Calculated properties

We ran r²SCAN on Sc3GaC [#221] and found that its B0 is 108 GPa.
We ran Boltzmann equation in PET-MAD, on a structure that the potential relaxed and DFT didn't on AcTaO4 [#14] (temperature: 300) and found that its Tr(κL)/3 at 300 K (BTE, ML interatomic potential) is 2.50 W m⁻¹ K⁻¹, its BTE-calculated κ_latt in the direction of easiest heat flow at 300 K (ML interatomic potential) is 3.34 W m⁻¹ K⁻¹, its LTC in the most thermally resistive direction at 300 K from the phonon Boltzmann equation with MLIP force constants is 1.82 W m⁻¹ K⁻¹, its κph anisotropy ratio (max/min, 300 K, MLFF + BTE) is 1.83, its κL,avg (300 K, isotopically pure, BTE, MLIP) is 2.50 W m⁻¹ K⁻¹ and its MLIP-predicted mean relative line width of the phonon modes at 300 K from the Peierls-Boltzmann equation is 3.02 %.
We ran r²SCAN on GeRuO4 [Cmmm] and found that its max. atomic moment is 1.07 μ_B and its volume magnetization μ0M is 0.00 T.
When AcAlN2 [#14] is calculated with HSE, the E_form is -1.3 eV atom⁻¹.
When Er2Cu2In [P4/mbm] is calculated with r²SCAN, the relative width of the superconducting gap distribution on the Fermi surface (r2SCAN functional) is 40 %, the coherence length ξ of the defect-free superconductor calculated with the r2SCAN functional is 271 nm, the defect-free London length λL is 62 nm, the electron–phonon coupling constant times mean square phonon energy in r2SCAN is 83 meV² and the logarithmic average phonon frequency ω_log in r2SCAN is 10.3 meV.
When CrB4O6N [#216] is calculated with r2SCAN+U, the shear modulus is 185 GPa and the tensile modulus is 452 GPa.
We ran PBEsol, with the gap widened to HSE06's on chalcopyrite InGaP2 [I-42d] (carriers: holes) and found that its ion-clamped dielectric constant (Eg increased to the HSE06 value) is 9.1 and its static dielectric constant ε0 with a scissor correction to the HSE06 gap is 11.6.
When Y2Bi2O7 [#4] is calculated with DD-r2SCANH with spin-orbit coupling, the difference between the lowest direct and fundamental band gaps (E_dir − Eg) in DD-r2SCANH is 0.02 eV.